compound, space group, system, method, remark, result
β-HgS, No. 216, +3.6% [110]/[001] shear strain, rMS-RPBEl, -, strain energy Es 2.658 meV per atom; shear component of the stress tensor 0.889 GPa
Sr₄AsP₁₁, No. 1, -, r2SCAN+D4+SOC, -, E_form -0.7 eV/atom
tin silicide Sn₂Si₃, No. 160, -, DFT (PBEsol), -, "min. optical phonon freq. at Γ (imag. as negative) 40.81 cm-1; mean κ_lat (T = 300 K) 34.30 W m-1 K-1; κ_lat ⊥ c at 300 K 38.54 W m-1 K-1; c-axis phonon thermal conductivity κph at T = 300 K 25.83 W m-1 K-1; κl,avg (300 K, no isotope scattering) 38.41 W m-1 K-1"
lanthanum platinum bromide LaPtBr, No. 164, -, r2SCAN+D3(BJ), -, cell volume per atom 29 Å³ per atom
4H-SiC, -, "biaxial ε∥ = -1.2%, (0001) plane", SCAN+rVV10, -, strain energy Es 6.054 meV per atom; average in-plane stress (tensile positive) -7.953 GPa
hafnium titanium sulfide Hf₂TiS₆, No. 164, "biaxial ε∥ = +1%, (0001) plane", HSE06+D3, -, computed Eg (direct) 1.446 eV; strain energy Es 2.072 meV per atom; average in-plane stress (tensile positive) 1.671 GPa
GeSiC2, R3m, -, LMBJ, -, computed energy band gap 1.1 eV
scandium silver zinc silicide Sc₃AgZn₃Si₂, No. 189, -, r2SCAN meta-GGA, -, cell volume per atom 17 Å³ per atom
intermetallic W₃Ta, No. 223, -, r2SCAN meta-GGA, -, computed energy band gap 0.0 eV
calcium platinum gallium nitride Ca₂PtGaN, No. 123, -, HSE06 hybrid DFT, without LO-TO splitting, maximum zone-center phonon frequency (no LO-TO splitting) 625 cm-1
LaCu₂BiO₂Se₂, No. 99, -, DFT (PBEsol), -, cell volume per atom 17 Å³ per atom
indium sulfide In₂S, No. 164, -, DFT (PBEsol), doubtful, density of states N(E) averaged over approximately EF ± 0.4 eV 0.348 states/eV per atom
Ba₃HfZrTiO₉, No. 156, "biaxial ε∥ = +1%, (0001) plane", DFT (PBEsol), without LO-TO splitting, maximum zone-center phonon frequency (no LO-TO splitting) 771 cm-1
SbAlPAs, R3m, -, SevenNet-l3i5 (machine-learned potential), without LO-TO splitting, maximum zone-center phonon frequency (no LO-TO splitting) 424 cm-1
SiGe₃S₄Se₄, No. 1, -, HSE06 hybrid DFT, -, largest normal-mode wavenumber at the simulation cell's Brillouin-zone center 521.4 cm-1; energy relative to the composition-weighted average of GeSSe and SiSSe in their Cc forms -1.608 meV per atom
CsRbCaThSe4, P2/m, -, DFT (PBEsol), -, compression modulus 35 GPa